Calculated properties

wurtzite gallium mononitride (uniaxial strain ε = -1.2% along [1-100]) was studied in DFT-HSE06, where its computed Eg^dir equals 3.171 eV. Experiment gives unstrained GaN (P63mc) a band gap of 3.39 eV (300 K).